When a surface Hf atom (bonded to 6 O, and to Cl of the adsorbate; 1.0 Å below the adsorbate-free surface's top heavy atom; one of 2 alike) beside intact adsorbed MoO2Cl2 on clean (-111) face of HfO2 in the monoclinic phase (θ = 0.76 nm⁻²) is calculated with r²SCAN+rVV10, the minimum bond distance r_min(Hf–O) is 2.03 Å, the max. Hf-O bond distance is 2.39 Å and the substrate–adsorbate bond distance d(Hf–Cl) is 2.58 Å.